DFT results

Formula; Case; Method; Remark; Result
pristine W(110); "reaction MoO2Cl2 → MoO2Cl* + Cl* at a full inhibitor layer of dichlorodimethylsilane (bound by SiMe2Cl2 → SiC2H6* + 2 Cl*; 2.0 per nm²), cell footprint 1.48 nm²"; optB88-vdW//r2SCAN+rVV10; "not checked against measurements; the inhibitors move aside, over an unknown barrier"; "transition-state energy referenced to the reactants at infinite separation -2.61 eV; activation energy from the adsorbed state 0.06 eV; ΔE, separated reactants → adsorbed products -3.25 eV"
methylated amorphous SiO2 (a model of SiOCH), with 2.8 Si-CH3 and 1.4 OH per nm²; "reaction O-H* + CoCp2 → O-Co(C5H5)* + CpH (CoCp2 = bis(cyclopentadienyl)cobalt) at a full inhibitor layer of bis(dimethylamino)dimethylsilane (bound by SiMe2(NMe2)2 + H* → SiC4H12N* + C2H7N; 0.7 per nm²), 1.45 nm² cell"; optB88-vdW//r2SCAN+rVV10; "not checked against measurements; from a constrained structure, not a true saddle; one patch of a glass that a learned potential made; the slab may have a lower form"; "transition-state energy referenced to the reactants at infinite separation 0.83 eV; activation energy from the adsorbed state 1.64 eV; ΔETS = ETS(with inhibitor) − ETS(without inhibitor), best site on each surface 0.55 eV"